{"compound": "perovskite-phase SrTiO3 with Ca occupying 4 of the Sr sites in 8 formula units", "system": "one quasi-random cell, (110) film at +2% biaxial strain, space group P1", "method": "DFT (LDA)", "remark": "not checked against measurements; for one orientation of the dopants", "theoretical energy band gap [eV]": 2.1}
{"compound": "halite-type Al0.83Sc0.17N with gadolinium replacing 12.5% of the host cations", "system": "stress-free, one quasi-random Al34Sc8Gd6N48 cell", "method": "DFT (LDA)", "remark": "the same calculation in HSE06 missed its lab check; 4f levels left out", "theoretical energy band gap (counting any defect levels) [eV]": 1.0}
{"compound": "monoclinic ZrO2, space group P21/c, doped with erbium (6.25% of cation sites) and containing 1.56% compensating oxygen vacancies", "system": "clamped to the polar phase's (001) plane at 0% biaxial strain, in its own lowest orientation, one quasi-random Zr30Er2O63 cell", "method": "r²SCAN+rVV10", "remark": "not checked against measurements; 4f levels left out", "theoretical energy band gap (counting any defect levels) [eV]": 4.0}
{"compound": "rutile TiO2 with 3 Ti replaced by Si in a supercell of 8 formula units", "system": "one quasi-random cell, stress-free, space group P-1", "method": "r²SCAN+rVV10", "remark": "not checked against measurements; functionals give different space groups", "theoretical energy band gap [eV]": 2.2}
{"compound": "polar o-ZrO2 with 6.25% of the cations replaced by Ge", "system": "(111) film at -1% biaxial strain, one quasi-random Zr30Ge2O64 cell, lowest unconstrained path found for polarization reversal in 32 formula units", "method": "HSE06 on r²SCAN+rVV10 geometries", "theoretical energy band gap (at the transition state) [eV]": 5.5}
{"compound": "Ge-doped, O-deficient polar orthorhombic Pca2_1 ZrO2 with Ge on 3.12% of cation sites and uncompensated vacancies on 1.56% of O sites", "system": "stress-free, one quasi-random Zr31GeO63 cell", "method": "HSE06 on r²SCAN+rVV10 geometries", "remark": "not checked against measurements", "theoretical energy band gap (counting any defect levels) [eV]": 3.7}
{"compound": "polar orthorhombic (Pca21) ZrO2 with Pb on 9.38% of the cation sites and compensating vacancies on 4.69% of the O sites", "system": "stress-free, one quasi-random Zr29Pb3O61 cell, uniform polarization reversal with the polar and spacer layers swapping roles", "method": "HSE06 on r²SCAN+rVV10 geometries", "theoretical energy band gap (at the transition state) [eV]": 4.1}
{"compound": "tetragonal (P42/nmc) ZrO2 doped with 3.12 at.% Sn (cation basis)", "system": "stress-free, one quasi-random Zr31SnO64 cell", "method": "DFT-HSE06", "remark": "not checked against measurements", "theoretical energy band gap (counting any defect levels) [eV]": 5.8}
{"compound": "zinc blende GaN with Mg on 16.7% of the cation sites and Nb on 8.33% of the cation sites", "system": "stress-free, one quasi-random Ga36Mg8Nb4N48 cell", "method": "HSE06 on r²SCAN+rVV10 geometries", "remark": "this method missed its lab check", "theoretical energy band gap (counting any defect levels) [eV]": 1.8}
{"compound": "P42/nmc-phase ZrO2 whose cation sites are 6.25% Lu and whose O sites are 1.56% vacant, the vacancies compensating the dopant", "system": "stress-free, one quasi-random Zr30Lu2O63 cell", "method": "DFT-PBEsol", "remark": "not checked against measurements", "theoretical energy band gap (counting any defect levels) [eV]": 3.8}
{"compound": "antipolar Pbca-HfO2 with 6.25% of the host cations replaced by cerium", "system": "clamped to the polar phase's (111) plane at -2% biaxial strain, in its own lowest orientation, one quasi-random Hf30Ce2O64 cell", "method": "HSE06 on r²SCAN+rVV10 geometries", "remark": "not checked against measurements", "theoretical energy band gap (counting any defect levels) [eV]": 4.3}
{"compound": "B-doped wurtzite Ga0.75Sc0.25N with B on 8.33% of cation sites", "system": "stress-free, one quasi-random Ga32Sc12B4N48 cell", "method": "DFT-r2SCAN", "remark": "the same calculation in HSE06 missed its lab check", "theoretical energy band gap (counting any defect levels) [eV]": 2.3}